Computed values

[ωB97M-V//r2SCAN+rVV10 with a CCSD(T) cluster correction] H-saturated Si(100)-(2×1) dimer surface, one H per dimer atom, reaction Si-H* + SiMe3(NEt2) → Si-SiMe3* + HNEt2 (ligand exchange on a hydrogen-ended surface), A = 1.18 nm² per surface cell (remark: not checked against measurements): ΔE‡ (from the adsorbed state) = 1.33 eV, apparent activation energy (TS relative to the separated reactants) = 0.66 eV, ΔE‡_rev (adsorbed products) = 1.02 eV, overall reaction barrier, maximum energy rise from any state to a subsequent state, including product desorption = 1.33 eV
[HSE06-D3(BJ)//r2SCAN+rVV10 with a CCSD(T) cluster correction] α-cristobalite SiO2(101) with 4.9 single silanols per nm², reaction O-MoCl4* + NH3 → O-MoCl3(NH2)* + HCl (co-reactant's ligand exchange; following O-H* + MoCl5 → O-MoCl4* + HCl; the grafted Mo is bonded to one O of the surface), 1.63 nm² cell (remark: r2SCAN+rVV10 missed its lab check on barriers): ΔE‡ (from the adsorbed state) = 1.37 eV, apparent activation energy (TS relative to the separated reactants) = -0.10 eV, ΔE‡_rev (adsorbed products) = 0.20 eV, overall reaction barrier, maximum energy rise from any state to a subsequent state, including product desorption = 1.69 eV
[HSE06-D3(BJ)//r2SCAN+rVV10] Cl/Si(001)-(2×1), reaction SiH4(g) + Cl* → H* + SiH3Cl(g) (exchange with a surface group; the two bonds swap partners) at a surface Ge atom next to Ge, A = 2.36 nm² per surface cell (remark: not checked against measurements; a higher saddle may lie on the way; other bonds change too; the saddle covers only a later part of the step): ΔE‡ (from the adsorbed state) = 1.35 eV, apparent activation energy (TS relative to the separated reactants) = 1.17 eV, ΔE‡_rev (adsorbed products) = 1.37 eV
[rev-vdW-DF2//r2SCAN+rVV10] amorphous Si3N4 with 4.3 NH2 and 4.3 NH per nm², reaction C5H7O2* + H* → Hacac at a full inhibitor layer of acetylacetone (enol) (bound by Hacac + NH2* → C5H7O2* + NH3; 3.4 per nm²), 1.16 nm² cell (remark: r2SCAN+rVV10 missed its lab check on layers' densities and losses; a higher saddle may lie on the way; from a constrained structure, not a true saddle; its edge-sharing tetrahedra may be unusually reactive; one patch of a glass that a learned potential made; the slab has a lower form): energy barrier to reaction = 3.66 eV